With LDA, we obtain for CaCu11Si (P-1, No. 2) a density of electronic states g(E) within roughly 0.4 eV on either side of the Fermi level of 0.314 states/eV per atom.